First-principles data

a single Ni adatom at an A step (with a square microfacet) of Re(0001) by PBEsol (remark: the same calculation in r2SCAN+rVV10 missed its lab check on barriers) => hopping barrier on the upper terrace 0.401 eV, hopping barrier along the step's foot 0.976 eV, barrier for descending the step by a hop, from its upper edge 0.683 eV, Ehrlich-Schwoebel barrier by a hop (descent saddle less terrace saddle) 0.327 eV, barrier for descending the step by exchange, from its upper edge 0.744 eV, Ehrlich-Schwoebel barrier by exchange (descent saddle less terrace saddle) 0.388 eV
isolated Ti adatom at the A step of stepped Hf(0001) (square microfacet) by PBEsol (remark: the same calculation in r2SCAN+rVV10 missed its lab check on barriers) => hopping barrier on the upper terrace 0.077 eV, hopping barrier along the step's foot 0.538 eV, barrier for descending the step by a hop, from its upper edge 1.458 eV, Ehrlich-Schwoebel barrier by a hop (descent saddle less terrace saddle) 1.380 eV, barrier for descending the step by exchange, from its upper edge 0.644 eV, Ehrlich-Schwoebel barrier by exchange (descent saddle less terrace saddle) 0.567 eV